First-principles data

Ag1 Bi1 F4 (Cmmm) by DFT-PBEsol => length of lattice vector a 7.461 Å, unit-cell parameter b 7.816 Å, unit cell dimension c 3.714 Å, theoretical density 6.024 g cm⁻³, mean nearest-neighbour distance 2.281 Å
Al1 B3 Ga2 N6 (Amm2) by PBE+D3(BJ) => length of lattice vector a 6.212 Å, unit-cell parameter b 2.920 Å, unit cell dimension c 15.14 Å, theoretical density 3.420 g cm⁻³, mean nearest-neighbour distance 1.678 Å
σ-Ta2Al (P42/mnm), -0.5% uniaxial strain along [110] by DFT-PBEsol => length of lattice vector a 9.834 Å, unit cell dimension c 5.173 Å, theoretical density 12.91 g cm⁻³, mean nearest-neighbour distance 2.639 Å, minimum first-shell distance around Ta 2.567 Å, maximum distance from Ta to its first-shell neighbors 3.286 Å [experiment: unstrained Ta2Al (Nb2Al type, P42/mnm): a = 9.828, c = 5.232 Å; unstrained Ta2Al (P42/mnm): density 12.774 g/cm³ (X-ray)]
Al4 Ni3 Pt1 (Cmmm) by DFT-PBEsol => length of lattice vector a 5.860 Å, unit-cell parameter b 11.65 Å, unit cell dimension c 2.903 Å, theoretical density 8.027 g cm⁻³, mean nearest-neighbour distance 2.504 Å, minimum first-shell distance around Al 2.485 Å
silver aluminum telluride (R3m) by DFT-PBE => length of lattice vector a 4.513 Å, unit cell dimension c 21.83 Å, theoretical density 5.046 g cm⁻³, mean nearest-neighbour distance 2.657 Å
sphalerite-type cadmium telluride, -3% uniaxial strain along [111] by DFT-PBE => length of lattice vector a 6.591 Å, theoretical density 5.574 g cm⁻³, mean nearest-neighbour distance 2.837 Å, minimum first-shell distance around Te 2.837 Å, maximum distance from Te to its first-shell neighbors 2.860 Å, average transverse strain 0.856 % [experiment: unstrained CdTe (zincblende, F-43m): a = 6.482 Å (298 K), density 5.87 g/cm³]
Be3 Cd1 O4 (Pm), +3% biaxial strain in the (001) plane by DFT-PBEsol => length of lattice vector a 4.698 Å, unit-cell parameter b 2.903 Å, unit cell dimension c 5.747 Å, theoretical density 4.312 g cm⁻³, mean nearest-neighbour distance 1.675 Å, minimum first-shell distance around Cd 2.156 Å
Ge1 O8 Si3 (Pmmm), at 15 GPa by DFT-PBEsol => length of lattice vector a 2.706 Å, unit-cell parameter b 5.892 Å, unit cell dimension c 5.915 Å, theoretical density 5.016 g cm⁻³, mean nearest-neighbour distance 1.762 Å, minimum first-shell distance around Ge 1.817 Å